The (001) surface of GeSi4 in I41/amd (6.8 Å film, hydrogen-capped) was studied in HSE06 hybrid DFT, where its ionization energy equals 5.7 eV. Within DFT-LDA, the (11-20) surface of Mg2SeTe in P3m1 (13.2 Å film) is found to have an ionization energy of 6.1 eV. a Cs₂PbBr₄(100) slab in C2/m, monoclinic (18.7 Å film) was studied in DFT-LDA, where its ionization energy equals 5.6 eV. Within HSE12, a Na₃ScBr₆(0001) slab in P3̄1c, trigonal (12.9 Å film) is found to have an ionization energy of 8.7 eV.